Simulation summary

Task: estimate the r²SCAN+rVV10 result for the ligand transfer F* + SiHCl(CH3)2 → Cl* + SiHF(CH3)2, which hands Cl to a top Hf atom (originally bonded to 6 F) on amorphous HfF4 (1.39 nm² cell) (remark: one site of one small amorphous model).
Answer: Cl-Hf separation at the saddle point (bond formed in the reaction) 2.49 Å, Si-F separation at the saddle point (bond formed in the reaction) 2.02 Å, Si-Cl separation at the saddle point (bond broken in the reaction) 2.47 Å, F-Hf separation at the saddle point (bond broken in the reaction) 2.02 Å and lower bound for the TS imaginary mode (magnitude) 165 1/cm

Q: What does r²SCAN+rVV10 give for the ligand transfer F* + SiCl2(CH3)2 → Cl* + SiFCl(CH3)2, which hands Cl to a top Hf atom (originally bonded to 5 F and 1 O) on a-HfO₂ with 6.7 F/nm² (1.19 nm² cell) (remark: one patch of a glass that a learned potential made; the surface is metastable, as it has a lower form)?
A: The Cl-Hf separation at the saddle point (bond formed in the reaction) is 2.61 Å, the Si-F separation at the saddle point (bond formed in the reaction) is 1.90 Å, the Si-Cl separation at the saddle point (bond broken in the reaction) is 2.38 Å, the F-Hf separation at the saddle point (bond broken in the reaction) is 2.06 Å and the lower bound for the TS imaginary mode (magnitude) is 80 1/cm.